{"formula": "MnO", "sg": "I-4m2", "xc": "LDA", "remark": "doubtful", "density of states within about 0.4 eV of the Fermi energy [states/eV per atom]": 0.111}
{"formula": "TiZrHfN3", "sg": "P3m1, #156", "xc": "PBE", "density of states within about 0.4 eV of the Fermi energy [states/eV per atom]": 0.338}
{"formula": "one-dimensional long-period superstructure Cu3Pd", "sg": "P4/mmm, #123", "case": "+5.4% shear strain between [001] and [100]", "xc": "PBE", "density of states within about 0.4 eV of the Fermi energy [states/eV per atom]": 0.287}
{"formula": "VTaS5", "sg": "P2/m, #10", "xc": "PBE", "density of states within about 0.4 eV of the Fermi energy [states/eV per atom]": 0.474}